gaseous TaOBr, name: bromooxotantalum by binary-encounter-Bethe (BEB) theory on G0W0 levels//ωB97X-D3(BJ) (remark: not checked against measurements; a ground state's spin is unsure) => total electron ionization cross section at 10 eV 0.369 Å², total electron ionization cross section at 12 eV 0.993 Å², total electron ionization cross section at 15 eV 2.88 Å², total electron ionization cross section at 20 eV 5.56 Å², total electron ionization cross section at 30 eV 8.66 Å², total electron ionization cross section at 50 eV 10.8 Å²
gaseous BCl(NMe2)2, name: chlorobis(dimethylamino)borane by binary-encounter-Bethe (BEB) theory on G0W0 levels//ωB97X-D3(BJ) (remark: not checked against measurements) => total electron ionization cross section at 10 eV 0.280 Å², total electron ionization cross section at 12 eV 0.983 Å², total electron ionization cross section at 15 eV 3.04 Å², total electron ionization cross section at 20 eV 7.96 Å², total electron ionization cross section at 30 eV 15.2 Å², total electron ionization cross section at 50 eV 21.1 Å²
gaseous LaH(OEt)2, name: diethoxohydridolanthanum by binary-encounter-Bethe (BEB) theory on Hartree-Fock orbitals with an ωB97M-V threshold (remark: not checked against measurements) => total electron ionization cross section at 10 eV 0.546 Å², total electron ionization cross section at 12 eV 1.42 Å², total electron ionization cross section at 15 eV 3.35 Å², total electron ionization cross section at 20 eV 7.45 Å², total electron ionization cross section at 30 eV 13.3 Å², total electron ionization cross section at 50 eV 18.5 Å²
gaseous MoCl5, name: molybdenum pentachloride by binary-encounter-Bethe (BEB) theory on Hartree-Fock orbitals with an ωB97M-V threshold (remark: not checked against measurements; its ionization threshold is unsure) => total electron ionization cross section at 10 eV 0.0306 Å², total electron ionization cross section at 12 eV 0.183 Å²
gaseous BiH2, name: bismuth dihydride by binary-encounter-Bethe (BEB) theory on G0W0 levels//ωB97X-D3(BJ) (remark: not checked against measurements) => total electron ionization cross section at 10 eV 0.312 Å², total electron ionization cross section at 12 eV 1.00 Å², total electron ionization cross section at 15 eV 2.35 Å², total electron ionization cross section at 20 eV 3.93 Å², total electron ionization cross section at 30 eV 5.65 Å², total electron ionization cross section at 50 eV 6.33 Å²
gaseous CuCp(CO), name: carbonyl(cyclopentadienyl)copper by binary-encounter-Bethe (BEB) theory on G0W0 levels//ωB97X-D3(BJ) (remark: not checked against measurements) => total electron ionization cross section at 10 eV 0.614 Å², total electron ionization cross section at 12 eV 1.38 Å², total electron ionization cross section at 15 eV 3.05 Å², total electron ionization cross section at 20 eV 6.35 Å², total electron ionization cross section at 30 eV 11.7 Å², total electron ionization cross section at 50 eV 16.6 Å²
gaseous InHMe2, name: hydridodimethylindium by binary-encounter-Bethe (BEB) theory on G0W0 levels//ωB97X-D3(BJ) (remark: not checked against measurements) => total electron ionization cross section at 10 eV 0.0971 Å², total electron ionization cross section at 12 eV 0.725 Å², total electron ionization cross section at 15 eV 2.00 Å², total electron ionization cross section at 20 eV 4.65 Å², total electron ionization cross section at 30 eV 8.23 Å², total electron ionization cross section at 50 eV 11.1 Å²
gaseous IrO2(OH)2, name: dihydroxodioxoiridium by binary-encounter-Bethe (BEB) theory on G0W0 levels//ωB97X-D3(BJ) (remark: not checked against measurements) => total electron ionization cross section at 10 eV 0.0195 Å², total electron ionization cross section at 12 eV 0.185 Å², total electron ionization cross section at 15 eV 1.07 Å², total electron ionization cross section at 20 eV 3.38 Å², total electron ionization cross section at 30 eV 7.09 Å², total electron ionization cross section at 50 eV 10.7 Å²
gaseous TeH(SiH3), name: hydrido(silyl)tellurium by binary-encounter-Bethe (BEB) theory on G0W0 levels//ωB97X-D3(BJ) (remark: not checked against measurements) => total electron ionization cross section at 10 eV 0.455 Å², total electron ionization cross section at 12 eV 1.31 Å², total electron ionization cross section at 15 eV 3.21 Å², total electron ionization cross section at 20 eV 6.00 Å², total electron ionization cross section at 30 eV 9.31 Å², total electron ionization cross section at 50 eV 10.9 Å²
gaseous Ti(GeH3)Cl3, name: trichloro(germyl)titanium by binary-encounter-Bethe (BEB) theory on G0W0 levels//ωB97X-D3(BJ) (remark: not checked against measurements) => total electron ionization cross section at 10 eV 0.0321 Å², total electron ionization cross section at 12 eV 0.279 Å², total electron ionization cross section at 15 eV 2.81 Å², total electron ionization cross section at 20 eV 7.51 Å², total electron ionization cross section at 30 eV 13.5 Å², total electron ionization cross section at 50 eV 17.7 Å²
gaseous Cu(O2CH), name: (formato)copper by binary-encounter-Bethe (BEB) theory on G0W0 levels//ωB97X-D3(BJ) (remark: not checked against measurements) => total electron ionization cross section at 10 eV 0.0266 Å², total electron ionization cross section at 12 eV 0.336 Å², total electron ionization cross section at 15 eV 1.14 Å², total electron ionization cross section at 20 eV 2.72 Å², total electron ionization cross section at 30 eV 5.20 Å², total electron ionization cross section at 50 eV 7.75 Å²
gaseous SnCl2(OMe2), name: dichloro(dimethyl ether)tin by binary-encounter-Bethe (BEB) theory on G0W0 levels//ωB97X-D3(BJ) (remark: not checked against measurements) => total electron ionization cross section at 10 eV 0.139 Å², total electron ionization cross section at 12 eV 1.03 Å², total electron ionization cross section at 15 eV 3.58 Å², total electron ionization cross section at 20 eV 8.02 Å², total electron ionization cross section at 30 eV 14.0 Å², total electron ionization cross section at 50 eV 18.5 Å²
gaseous MoEtCl4, name: tetrachloro(ethyl)molybdenum by binary-encounter-Bethe (BEB) theory on Hartree-Fock orbitals with an ωB97M-V threshold (remark: not checked against measurements) => total electron ionization cross section at 10 eV 0.0792 Å², total electron ionization cross section at 12 eV 0.285 Å², total electron ionization cross section at 15 eV 2.21 Å²
gaseous AgCl, name: silver monochloride by binary-encounter-Bethe (BEB) theory on G0W0 levels//ωB97X-D3(BJ) (remark: not checked against measurements) => total electron ionization cross section at 10 eV 0.00561 Å², total electron ionization cross section at 12 eV 0.759 Å², total electron ionization cross section at 15 eV 2.12 Å², total electron ionization cross section at 20 eV 4.34 Å², total electron ionization cross section at 30 eV 7.13 Å², total electron ionization cross section at 50 eV 9.23 Å²
gaseous InMe2(NCO), name: (isocyanato)dimethylindium by binary-encounter-Bethe (BEB) theory on G0W0 levels//ωB97X-D3(BJ) (remark: not checked against measurements) => total electron ionization cross section at 10 eV 0.0139 Å², total electron ionization cross section at 12 eV 0.532 Å², total electron ionization cross section at 15 eV 1.78 Å², total electron ionization cross section at 20 eV 5.06 Å², total electron ionization cross section at 30 eV 9.82 Å², total electron ionization cross section at 50 eV 14.1 Å²
gaseous Te(iPr)Cl, name: chloro(isopropyl)tellurium by binary-encounter-Bethe (BEB) theory on G0W0 levels//ωB97X-D3(BJ) (remark: not checked against measurements) => total electron ionization cross section at 10 eV 0.641 Å², total electron ionization cross section at 12 eV 1.53 Å², total electron ionization cross section at 15 eV 3.85 Å², total electron ionization cross section at 20 eV 8.02 Å², total electron ionization cross section at 30 eV 13.6 Å², total electron ionization cross section at 50 eV 17.4 Å²